Computed values

Compound	Symmetry	Case	Functional	Remark	⁴⁷Ti quadrupolar coupling constant [MHz]	EFG asymmetry (Vxx − Vyy)/Vzz
tetragonal SrTiO3	I4/mcm	Mo on Ti's site, charge 0, spin 1, about C4h symmetry, nucleus: Ti with 6 O at 1.93 to 2.00 Å, 3.93 Å from the atom with the most spin, mean of 4 alike	HSE06	not checked against measurements; some of the distortion may be the host's own	5.32	0.22
rutile titania	No. 136	fluorine-on-oxygen substitution adjacent to a fluorine-on-oxygen substitution (F_{O}–F_{O}), charge +1, spin 1/2, about C1 symmetry, nucleus: Ti with 6 O at 1.86 to 2.03 Å, 2.87 Å from the atom with the most spin	HSE06	not checked against measurements; this charge is never the stable one	23.0	0.27